Calculated properties

compound; symmetry; system; functional; remark; isotropic ¹¹⁵In hyperfine coupling a [MHz]; axial ¹¹⁵In hyperfine coupling b (A∥ = a + 2b) [MHz]
c-indium oxide; -; Al_{In}, charge +1, spin 1/2, on the In site with 6 O at a mean 2.19 Å, about C2 symmetry, nucleus: In with 6 O at 2.16 to 2.33 Å, 2.33 Å from the atom with the most spin, mean of 2 alike; DD-PBE0 on HSE06 geometries; the isotropic part lacks core polarization; -36.6; -1.44
InGaZnO4 (IGZO); P2/m; N_{i}, Ga and Zn ordered in rows, charge +2, spin 1/2, about Cs symmetry, nucleus: In with 6 O at 2.09 to 2.43 Å and 1 N at 2.20 Å, 2.2 Å from the atom with the most spin; r2SCAN on HSE06 geometries; the isotropic part lacks core polarization; -57.7; -3.87